Simulation summary

Calculations on an H atom (of a hydroxyl; nearest O at 0.968 and 2.32 Å; its O has Zn at 1.91 Å (which has 3 O), Zn at 1.95 Å (4 O)) at interstitial H (charge +1; as a hydroxyl; nearest metals Zn at 2.5 Å, Zn at 2.6 Å, Ga at 3.3 Å, Zn at 3.4 Å and In at 3.4 Å) in amorphous InGaZnO4 of low density (5.24 g/cm³) with LAK on r2SCAN geometries (remark: such values missed their lab check, which had only other elements; a learned potential made the glass; includes a lasting rearrangement of the glass) yield a ²H quadrupolar coupling constant (C_Q) of 0.290 MHz and a quadrupolar asymmetry parameter ηQ of 0.06. Calculations on N(CH3)2 adsorbed on Co/Si-terminated CoSi2(110) with optB88-vdW//rev-vdW-DF2 (remark: the same calculation in rev-vdW-DF2 missed its lab check) yield a formation energy referenced to gas-phase CH₄, NH₃ and H₂ of 0.61 eV. Calculations on the reaction Rh(CH2CHCHCH2)(Cp)* → Rh(CH2CHCCH2)(Cp)* + H* on Rh(111) precovered with 1.9 (Cp) per nm² (1.57 nm² cell) with RPBE//rev-vdW-DF2 (remark: DFT didn't follow the whole path; it binds differently on the clean surface) yield a ΔETS relative to the clean surface (gas-phase reference for both) of 2.31 eV. With r2SCAN+rVV10, we obtain for the reaction As-Se + HF → As-F + H-Se of one molecule with one As-Se bond in As₂Se₃ with an amorphous structure (at one 2.49 Å bond picked for a low transition state, with the attacked As bonded to 3 Se, and the leaving Se to 2 As at an angle of 90° to the bond, in the product) (remark: a learned potential made the glass) a QTAIM charge of the attacked As center of 1.03 e, an AIM charge on the departing selenium atom of -0.04 e, a Bader effective charge of the F atom originating from the molecule of -0.72 e and a Bader charge of the transferred hydrogen of -0.06 e. Calculations on HF₂⁻ attack, with NH₄⁺, on the Si-Si bond of SiH(OH)-Si in water, at an edge site of a ten-atom Si cluster capped with H that models a Si(100) surface (3 further explicit waters, etchant at 1 mol/L, its parts already together, associative path) with r2SCAN-D4/SMD//B3LYP-D4 (remark: this method missed its lab check; the change with temperature is unreliable) yield a lg(k/s⁻¹) per bond from Eyring theory at 80 °C and c(preassociated etchant) = 1 mol/L of 2.0. Calculations on Si on Al's site next to a vacancy of O in theta-Al2O3 (C2/m) (charge 0, spin 1/2, on the Al site with 4 O at a mean 1.77 Å and the O site with 3 Al at a mean 1.79 Å, about C1 symmetry, nucleus: Si with 3 O at 1.70 to 1.75 Å and 1 Al at 2.45 Å, part of the defect, 3.27 Å from the atom with the most spin) with r2SCAN on HSE06 geometries (remark: the isotropic part lacks core polarization) yield a ²⁹Si isotropic hf coupling (Axx + Ayy + Azz)/3 of -376 MHz and an anisotropic ²⁹Si hyperfine constant b (A∥ = a + 2b) of -24.0 MHz. Calculations on the Va_N–B_N complex in hexagonal boron nitride (at the measured lattice, charge 0, spin 1/2, about Cs symmetry, nucleus: B with 2 N at 1.43 to 1.46 Å, 3.56 Å from the atom with the most spin) with DD-PBE0 on HSE06 geometries yield an isotropic ¹¹B hyperfine coupling constant of -7.35 MHz, an axial part b of the boron-11 hyperfine tensor (where A∥ = a + 2b) of 1.11 MHz, a boron-11 quadrupole coupling constant (QCC) of 3.62 MHz and an atomic spin population (Voronoi partitioning) of 0.018 electrons. With ωB97M-V/SMD//B3LYP-D4, we obtain for the aqueous cleavage of the Si-O bond of Si(OH)3-OH by H3PO4 (no further explicit waters, etchant at 1 mol/L, an alternative to the lowest path found, associative path) (remark: this method missed its lab check) a free energy of activation ΔG_act (25 °C, max. rise from reactants or any prior minimum) of 60.2 kJ mol⁻¹.